* amorphous InGaZnO4 quenched at 270 K/ps, Zn atom (bonded to 4 O; 3.91 Å from the defect) at an O vacancy holding one H (charge -1; as H on metal; the missing O was bonded to 1 In, 1 Ga and 2 Zn; nearest metals Zn at 1.8 Å, In at 2.0 Å, Ga at 2.2 Å, Zn at 2.3 Å and In at 3.4 Å): DFT (r2SCAN) (remark: not checked against measurements; a learned potential made the glass; it may ionize in a larger cell; metals trap two of the electrons, and in HSE06 such forms are almost never as stable as charge +1; includes a lasting rearrangement of the glass; without the cell's charged background, about 0.2 eV higher per unit of positive charge; with the core hole its sign may differ) initial-state Zn 1s binding energy relative to the average for zinc in the defect-free film -0.24 eV, change in the atom's initial-state Zn 1s binding energy on introducing the defect -0.26 eV
* amorphous In-Zn-O with In:Zn = 1:3, Zn atom (bonded to 4 O; 3.34 Å from the defect) at an O vacancy (charge +2; the missing O was bonded to 1 In and 3 Zn; nearest metals Zn at 2.0 Å, Zn at 2.3 Å, In at 2.6 Å, Zn at 2.7 Å and Zn at 3.3 Å): DFT (r2SCAN) (remark: not checked against measurements; a learned potential made the glass; without the cell's charged background, about 0.2 eV higher per unit of positive charge; with the core hole its sign may differ) initial-state Zn 1s binding energy relative to the average for zinc in the defect-free film 0.46 eV, change in the atom's initial-state Zn 1s binding energy on introducing the defect 0.04 eV